Simulation summary

| Crystal | Space group | Case | Theory | Remark | Result | observed |
|---|---|---|---|---|---|---|
| tetragonal BaAg₂Al₂ | #129 | - | HSE06 | - | density of states within about 0.4 eV of the Fermi level 0.520 states/eV per atom | - |
| trigonal GeC | #156 | B-for-Ge substitution (site 5 of 5), site fraction 1/15 | GFN1-xTB (tight binding) | - | theoretical widest gap near the Fermi level 3.030 eV; theoretical gap between filled and empty levels 0.000 eV | - |
| MgCd3ZnTe5 | R3m | - | GGA-PBEsol | - | lowest optical phonon at the zone centre (negative if imaginary) 18.37 cm⁻¹ | - |
| hexagonal Co₂Al₅ | #194 | Mn-for-Al substitution (next to 6 Al and 6 Co), site fraction 1/20 | HSE06 | - | density of states within about 0.4 eV of the Fermi level 0.205 states/eV per atom; spin polarisation near the Fermi level -3.53 %; net spin moment of the cell 5.566 μB; largest spin moment on one atom 3.782 μB | - |
| monoclinic Hg₂Zn₄S₂TeSe₃ | #8 | - | GGA-PBEsol | - | formation energy -0.5 eV/atom | - |
| 2H-MoTe2 | P63/mmc | Ag substituting for Mo, 1 in 8 | HSE06 | - | theoretical gap between filled and empty levels 0.000 eV | - |
| Ca2Sb2O7 | Fd-3m | Ge substituting for Sb, 1 in 8 | AK13 | - | theoretical widest gap near the Fermi level 1.640 eV; theoretical gap between filled and empty levels 0.000 eV | undoped Ca2Sb2O7 (weberite, Imma): band gap = 3.9 eV |
| HfTiS2Se2 | P2/m | - | HSE06+D3(BJ) | - | theoretical band gap 0.7 eV | - |
| tetragonal LaCu₂P₂ | #139 | - | r2SCAN+SOC | - | formation energy -0.8 eV/atom | - |
| tetragonal Zr₃In₂Al (110) | #123 | 4.4 Å thick film | r2SCAN+SOC | doubtful: it includes the strain energy of another functional's geometry | surface energy 1.5 J/m2 | - |
| hexagonal CrN (11-20) | #194 | 5.3 Å thick film | LDA | - | magnetic moment 0.2 μB/atom | - |
| Ba4P2O | Cmce | (110) surface, 6.5 Å film | HSE06 | - | surface energy 0.4 J/m2 | - |
| hexagonal Pd₃In (0001) | #194 | 11.3 Å thick film | HSE06 | - | theoretical band gap 0.0 eV | - |
| tetragonal Au₂AgAl (110) | #123 | 4.4 Å thick film | SOGGA | doubtful: it includes the strain energy of another functional's geometry | surface energy 1.2 J/m2 | - |
| orthorhombic ZnGeN₂ | - | Nb-for-Zn substitution, site fraction 1/8 | PET-OMat-S (machine-learned potential) | - | substitution energy 2.4 eV | - |
| monoclinic CoNi₂Au₃Sn₆ | #12 | - | LDA | - | density of states within about 0.4 eV of the Fermi level 0.497 states/eV per atom | - |